Calculated properties

Crystal  Symmetry  expt.  Method  Remark  Energy of formation [eV per atom]
vanadium nitride  P6₃mc  VN (Fm-3m): formation enthalpy -52 kcal/mol, or -1.13 eV/atom (298 K)  DFT (PBE)  doubtful  -0.83
HfSn₃O₈  I-42m  -  DFT (PBEsol)  -  -2.14